DFT results

Compound & Space group & Case & Method & Remark & Bulk modulus [GPa] \\
\hline
trigonal Zn$_{2}$KCsAs$_{2}$ & P-3m1 & - & DFT (PBEsol) & - & 34 \\
hexagonal Zn$_{4}$In$_{6}$Sr & P-6m2 & - & DFT (PBEsol) & - & 49 \\
tetragonal Cu$_{3}$Au$_{5}$ & P4/mmm & - & hybrid DFT (HSE06) & - & 141 \\
LaMnSbO6 & P312 & - & DFT (PBEsol) & - & 149 \\
tetragonal SnNiCo$_{2}$ & P4/mmm & - & MACE-MPA-0 (machine-learned potential) & doubtful: it relaxed to a cell whose proportions differ from the given one's by over 8% & 175 \\
orthorhombic Sc$_{4}$PAsBi$_{2}$ & Imma & ordered C2/m structure with 62% unlike-atom pairs & PET-MAD-S 1.6 (machine-learned potential) & - & 73 \\
tetragonal Bi$_{3}$Ag$_{4}$Zn$_{4}$Sb & I4mm & - & DFT (PBEsol) & - & 72 \\
tetragonal ZnLiCsS$_{2}$ & I-4m2 & - & DFT (PBEsol) & - & 34 \\
trigonal GaZnNi$_{4}$Hf$_{2}$ & P312 & - & PET-OMat-S (machine-learned potential) & - & 158 \\
Na2BrI & P4/mmm & - & PET-OMat-S (machine-learned potential) & - & 15 \\
CaP4 & P21/c & - & DFT (r2SCAN) & - & 53 \\
tetragonal GaNi$_{5}$P & P4/mmm & - & DFT (r2SCAN) & - & 207 \\